First-principles data

Compound, Symmetry, Functional, Result
La2AgAl4Si3, P-4m2, r2SCAN meta-GGA, unscreened free-carrier plasma energy ħω_p 3.95 eV; smallest eigenvalue of the unscreened plasma frequency tensor 3.71 eV; lowest plasmon energy 14.12 eV; −ε_1/ε_2 at 633 nm 0.30; solar absorptance of an opaque sample 35 %; daylight transmission at 10 nm thickness 22 %
Hf5ZrAl3, P63/mcm, r2SCAN meta-GGA, unscreened free-carrier plasma energy ħω_p 3.67 eV; smallest eigenvalue of the unscreened plasma frequency tensor 3.26 eV; lowest plasmon energy 16.58 eV; solar absorptance of an opaque sample 47 %; daylight transmission at 10 nm thickness 23 %; spectral extent of optical hyperbolicity 0.00 eV
Y2AuSn, Amm2, r2SCAN meta-GGA, unscreened free-carrier plasma energy ħω_p 2.84 eV; smallest eigenvalue of the unscreened plasma frequency tensor 1.91 eV; lowest plasmon energy 12.91 eV; solar absorptance of an opaque sample 50 %; daylight transmission at 10 nm thickness 29 %; spectral extent of optical hyperbolicity 0.08 eV
Mn2C, Pnnm, r2SCAN meta-GGA, unscreened free-carrier plasma energy ħω_p 4.32 eV; smallest eigenvalue of the unscreened plasma frequency tensor 4.05 eV; lowest plasmon energy 12.35 eV; solar absorptance of an opaque sample 49 %; daylight transmission at 10 nm thickness 26 %; spectral extent of optical hyperbolicity 0.00 eV